Simulation summary

GdHO (P4/nmm) / PBEsol / bulk modulus B 141 GPa
La$_{3}$O$_{8}$Y (Cm) / MACE-MPA-0 (machine-learned potential) / bulk modulus B 103 GPa